Calculated properties

At the RPBE//rev-vdW-DF2 level, Mo(CH<sub>2</sub>CHCHCH<sub>2</sub>)<sub>2</sub>* + O* -> Mo(CH<sub>2</sub>CHCHCH<sub>2</sub>)(CH<sub>2</sub>CHCCH<sub>2</sub>)* + OH* on Mo (110) (remark: the barrier may be far too high, as the path may not begin at the reactant's lowest pose) shows a reaction barrier referenced to the separately adsorbed reactants of 1.53 eV. According to rev-vdW-DF2, the reaction Ru(acac)2(CO)2* + O* → Ru(acac)2(CO)* + CO2* on Ru(0001) (acac: acetylacetonate) (remark: this method missed its lab check; only an estimate, as no saddle converged) has a reaction barrier referenced to the separately adsorbed reactants of 1.18 eV.